Computed values

cesium mercury telluride (Cs2HgTe2) in I4/mmm was studied in r²SCAN+rVV10, where its average partial charge on cesium by Bader partitioning equals 0.79 e, its average partial charge on mercury by Bader partitioning equals -0.03 e and its average partial charge on tellurium by Bader partitioning equals -0.78 e. calcium iron niobium nitride (CaFeNb2N4) in Cmcm was studied in r2SCAN, where its average partial charge on calcium by Bader partitioning equals 1.48 e, its average partial charge on iron by Bader partitioning equals 0.92 e, its average partial charge on niobium by Bader partitioning equals 2.09 e and its average partial charge on nitrogen by Bader partitioning equals -1.65 e. YPd12In3 intermetallic in P4/mmm was studied in r2SCAN, where its average partial charge on yttrium by Bader partitioning equals 1.73 e, its average partial charge on palladium by Bader partitioning equals -0.36 e and its average partial charge on indium by Bader partitioning equals 0.85 e. Within r2SCAN, tantalum indium carbide (Ta4InC3) in P63/mmc is found to have an average partial charge on tantalum by Bader partitioning of 1.61 e, an average partial charge on indium by Bader partitioning of -0.45 e and an average partial charge on carbon by Bader partitioning of -2.00 e. CaAg5In intermetallic in I-4m2 was studied in r2SCAN, where its average partial charge on calcium by Bader partitioning equals 1.43 e, its average partial charge on silver by Bader partitioning equals -0.36 e and its average partial charge on indium by Bader partitioning equals 0.35 e. Within r²SCAN+rVV10, Rb2B2Se7 in C2/c is found to have an average partial charge on rubidium by Bader partitioning of 0.82 e, an average partial charge on boron by Bader partitioning of 0.87 e and an average partial charge on selenium by Bader partitioning of -0.48 e. Within r2SCAN, BaOHF in Pmn21 is found to have an average partial charge on barium by Bader partitioning of 1.67 e, an average partial charge on oxygen by Bader partitioning of -1.38 e, an average partial charge on hydrogen by Bader partitioning of 0.57 e and an average partial charge on fluorine by Bader partitioning of -0.86 e. Within r2SCAN, FePd2 intermetallic in P-3m1 is found to have an average partial charge on iron by Bader partitioning of 0.56 e and an average partial charge on palladium by Bader partitioning of -0.28 e. BaCaPd2 intermetallic in R-3m was studied in r2SCAN, where its average partial charge on barium by Bader partitioning equals 1.20 e, its average partial charge on calcium by Bader partitioning equals 1.30 e and its average partial charge on palladium by Bader partitioning equals -1.25 e. rhodium platinum boride (RhPt2B) in Cm was studied in r2SCAN, where its average partial charge on rhodium by Bader partitioning equals 0.04 e, its average partial charge on platinum by Bader partitioning equals -0.26 e and its average partial charge on boron by Bader partitioning equals 0.48 e. Within r2SCAN, Ba2CaAu4Sn3 intermetallic in P-4m2 is found to have an average partial charge on barium by Bader partitioning of 1.30 e, an average partial charge on calcium by Bader partitioning of 1.36 e, an average partial charge on gold by Bader partitioning of -1.07 e and an average partial charge on tin by Bader partitioning of 0.11 e. Hf2ZnIn in I4/mmm was studied in r2SCAN, where its average partial charge on hafnium by Bader partitioning equals 0.86 e, its average partial charge on zinc by Bader partitioning equals -0.76 e and its average partial charge on indium by Bader partitioning equals -0.96 e. GeAsTe in Pnna was studied in r²SCAN+rVV10, where its average partial charge on germanium by Bader partitioning equals 0.42 e, its average partial charge on arsenic by Bader partitioning equals -0.17 e and its average partial charge on tellurium by Bader partitioning equals -0.25 e. Within r²SCAN+U, barium manganese titanium oxide (Ba2MnTiO6) in Fm-3m is found to have an average partial charge on barium by Bader partitioning of 1.57 e, an average partial charge on manganese by Bader partitioning of 2.00 e, an average partial charge on titanium by Bader partitioning of 2.33 e and an average partial charge on oxygen by Bader partitioning of -1.25 e. La2RuSi3 in Fmmm was studied in r2SCAN, where its average partial charge on lanthanum by Bader partitioning equals 1.51 e, its average partial charge on ruthenium by Bader partitioning equals -1.19 e and its average partial charge on silicon by Bader partitioning equals -0.61 e. Within r2SCAN, Zr6IrIn intermetallic in R-3 is found to have an average partial charge on zirconium by Bader partitioning of 0.72 e, an average partial charge on iridium by Bader partitioning of -2.87 e and an average partial charge on indium by Bader partitioning of -1.44 e. Pu3Au4Al2 in C2/m was studied in r2SCAN, where its average partial charge on plutonium by Bader partitioning equals 1.38 e, its average partial charge on gold by Bader partitioning equals -1.72 e and its average partial charge on aluminum by Bader partitioning equals 1.37 e. α2-trititanium aluminide was studied in r2SCAN, where its average partial charge on titanium by Bader partitioning equals 0.45 e and its average partial charge on aluminum by Bader partitioning equals -1.36 e. Ta5Mo in C2/m was studied in r2SCAN, where its average partial charge on tantalum by Bader partitioning equals 0.12 e and its average partial charge on molybdenum by Bader partitioning equals -0.62 e. Within r²SCAN+U, Cu4OF5 in P2/c is found to have an average partial charge on copper by Bader partitioning of 1.21 e, an average partial charge on oxygen by Bader partitioning of -1.10 e and an average partial charge on fluorine by Bader partitioning of -0.75 e. Hf3Zn2Ga2 intermetallic in Immm was studied in r2SCAN, where its average partial charge on hafnium by Bader partitioning equals 1.16 e, its average partial charge on zinc by Bader partitioning equals -0.66 e and its average partial charge on gallium by Bader partitioning equals -1.07 e. lithium praseodymium germanide (LiPrGe) in P-62m was studied in r2SCAN, where its average partial charge on lithium by Bader partitioning equals 0.85 e, its average partial charge on praseodymium by Bader partitioning equals 1.39 e and its average partial charge on germanium by Bader partitioning equals -2.24 e. CaMg2Ge2 in P4/nmm was studied in r2SCAN, where its average partial charge on calcium by Bader partitioning equals 1.41 e, its average partial charge on magnesium by Bader partitioning equals 1.51 e and its average partial charge on germanium by Bader partitioning equals -2.22 e. Within r2SCAN, DyMgPd intermetallic in P-62m is found to have an average partial charge on dysprosium by Bader partitioning of 1.43 e, an average partial charge on magnesium by Bader partitioning of 1.35 e and an average partial charge on palladium by Bader partitioning of -2.78 e. Li2Sr3Tl intermetallic in P-3m1 was studied in r2SCAN, where its average partial charge on strontium by Bader partitioning equals 1.11 e and its average partial charge on thallium by Bader partitioning equals -3.27 e. TlGeAsO6 in P312 was studied in r2SCAN, where its average partial charge on thallium by Bader partitioning equals 1.80 e, its average partial charge on germanium by Bader partitioning equals 2.56 e, its average partial charge on arsenic by Bader partitioning equals 2.89 e and its average partial charge on oxygen by Bader partitioning equals -1.21 e. Sc6Fe2Ga intermetallic in Immm was studied in r2SCAN, where its average partial charge on scandium by Bader partitioning equals 1.14 e, its average partial charge on iron by Bader partitioning equals -2.20 e and its average partial charge on gallium by Bader partitioning equals -2.44 e. Within r2SCAN, Ti2FePt in P4/mmm is found to have an average partial charge on titanium by Bader partitioning of 1.35 e, an average partial charge on iron by Bader partitioning of -1.13 e and an average partial charge on platinum by Bader partitioning of -1.57 e. YPSe in Pnma was studied in r2SCAN, where its average partial charge on yttrium by Bader partitioning equals 1.90 e, its average partial charge on phosphorus by Bader partitioning equals -0.62 e and its average partial charge on selenium by Bader partitioning equals -1.28 e. Within r2SCAN, titanium selenide (Ti8Se3) in C2/m is found to have an average partial charge on titanium by Bader partitioning of 0.60 e and an average partial charge on selenium by Bader partitioning of -1.60 e. Within r2SCAN, Zr3CSb in Cmcm is found to have an average partial charge on zirconium by Bader partitioning of 1.33 e, an average partial charge on carbon by Bader partitioning of -2.24 e and an average partial charge on antimony by Bader partitioning of -1.75 e. Within r²SCAN+U, Cs2Cu3TiF12 in P21/c is found to have an average partial charge on cesium by Bader partitioning of 0.95 e, an average partial charge on copper by Bader partitioning of 1.45 e, an average partial charge on titanium by Bader partitioning of 2.58 e and an average partial charge on fluorine by Bader partitioning of -0.74 e.